DFT results

When GaLaSSe (#6) is calculated with TM, the volume per atom is 23.3 Å3/atom.

When I₆In₂NaY (#146) is calculated with r2SCAN+rVV10, the volume per atom is 41.4 Å3/atom.

We ran LDA on ZnAg3 (Pm-3m) and found that its DOS near EF (about ±0.2 eV) is 0.276 states/eV per atom and its ⟨vF⟩ is 12.22 10⁵ m/s.

When Br₃ClGe₂Y₄ (#8) is calculated with HSE06+D3(BJ), the computed min. direct gap is 0.513 eV.

When InLuOSe₂ (#129) is calculated with r2SCAN+D3(BJ)-ATM, the volume per atom is 20.4 Å3/atom.

We ran PBEsol on Pd4Te (P-421c) and found that its Debye temperature derived from elastic moduli is 221.1 K.

When C₆NbTa₂V₃ (#164) is calculated with LDA, the computed band gap is 0.00 eV.

We ran vdW-DF3-opt2 on CuSr₂Zn (#160) (under uniaxial strain of +3.6% in the [112̄0] direction) and found that its DOS near EF (about ±0.2 eV) is 0.681 states/eV per atom and its ⟨vF⟩ is 4.893 10⁵ m/s.

We ran PET-MAD-S 1.6 (machine-learned potential) on NaLiSn2Br6 (R3) and found that its volume per atom is 32.4 Å3/atom.

We ran vdW-DF on 1T-SnSe2 (P-3m1) and found that its computed min. direct gap is 0.588 eV. In the lab, it shows a smallest direct gap of 1.62 eV (CdI2 type, single crystal, 300 K, forbidden direct transitions, optical absorption edge).

We ran r2SCAN on AgBMg₂O₄ (#121) and found that its harmonic average of the effective mass of holes over crystal directions is 1.362 m_e.

When Ge₂MoSi₂W (#12) is calculated with r2SCAN, the ΔHf is -0.16 eV atom⁻¹.